First-principles data

Ti5Mo9P7 in P-6 / GGA-PBEsol / ΔEf -0.70 eV atom⁻¹